## Ag/Ir(111) (single adatom, 3% biaxial tensile strain)
r2SCAN+rVV10 results
remark: the program warned about an electronic state
shortest interatomic distance to Ir at the equilibrium adsorption site (lowest in energy): 2.72 Å
vertical distance above the outermost atom of the clean surface, at the minimum-energy site: 2.16 Å
Bader charge in the ground-state adsorption site: 0.23 e
unsigned Hirshfeld spin moment of the adatom in its ground-state adsorption site: 0.00 Bohr magnetons
ΔE_hcp-fcc: 0.039 eV